{"formula": "CsO3Pa(100) surface", "sg": "Fd-3m", "xc": "r2SCAN+rVV10", "surface energy [J/m2]": 1.01}
{"formula": "Ac3SbSe3", "sg": "C2", "xc": "r2SCAN+rVV10", "volume [Å³/atom]": 31.0}
{"formula": "Ba2CrO4", "sg": "Pnma", "case": "neutral O vacancy, O-rich", "xc": "r2SCAN+U", "defect formation energy [eV]": 5.19}
{"formula": "CuBr, doped with 10^19.4 cm⁻³ Li and 10^18.4 cm⁻³ Ag, grown at 200 °C with anion share 1 and 10^−3 bar of hydrogen, annealed at 200 °C", "xc": "VASP (PBEsol with hybrid band edges)", "remark": "hydrogen from H2 or its compound with the anion, whichever gives it the lower chemical potential", "log10 of the holes per cm³": 15.55, "log10 of the compensating charge per cm³": 19.29, "supersaturation [eV]": -0.241}
{"formula": "barium hydroxybromide (Ba(OH)Br)", "sg": "Pnma", "xc": "DFT-r2SCAN", "density [g/cm³]": 4.43, "energy above competing phases [meV/atom]": -47, "cohesive energy [eV/atom]": 4.35}
{"formula": "BaMo2S6Zr", "sg": "P-6", "xc": "DFT-r2SCAN", "energy of formation [eV/atom]": -1.49}
{"formula": "As4BrO6Rb(0001) surface", "sg": "P6/mmm", "xc": "band alignment in G0W0 (on r2SCAN's bands)", "ionisation energy by G0W0 [eV]": 7.80, "electron affinity by G0W0 at the most stable face [eV]": 2.50}
{"formula": "LaSSe2Y", "sg": "P21/m", "xc": "DFT-r2SCAN", "energy of formation [eV/atom]": -2.36}
{"formula": "antifluorite sodium oxide", "xc": "DFT-PBEsol", "energy of formation [eV/atom]": -1.22, "measured": "formation enthalpy -99.4 kcal/mol, or -1.44 eV/atom (anti-fluorite, 298 K)"}
{"formula": "SnS co-doped with 10^19.46 cm⁻³ K and 10^19.4 cm⁻³ Pb and grown at 350 °C with an anion share of 1", "xc": "VASP (PBEsol with hybrid band edges)", "log10 of the holes per cm³": 19.46, "acceptor level [eV]": 0.00140, "log10 of the compensating charge per cm³": 13.12, "log10 of the solubility per cm³": 18.98, "supersaturation [eV]": 0.123}
{"formula": "Al2LaO6Y", "sg": "Pmc21", "xc": "DFT-r2SCAN", "calculated band gap [eV]": 5.31}
{"formula": "BiF8Tl", "sg": "Cmmm", "xc": "DFT-HSE06", "calculated band gap [eV]": 3.60}
{"formula": "cesium hexafluorohafnate (Cs2HfF6)", "sg": "P-3m1", "xc": "r2SCAN with spin-orbit coupling, ΔSCF scaled to measurement", "energy of Bi³⁺'s A band in absorption [eV]": 4.78}
{"formula": "Mo2N3", "sg": "P-6m2", "xc": "r2SCAN+rVV10", "net moment [μB/atom]": 0.00}
{"formula": "AsO4Tm", "sg": "I41/amd", "xc": "DFT-r2SCAN", "energy of formation [eV/atom]": -2.66}
{"formula": "BaGaNi(001) surface", "sg": "Pnma", "case": "nonmagnetic calculation", "xc": "DFT-r2SCAN", "work function [eV]": 2.16}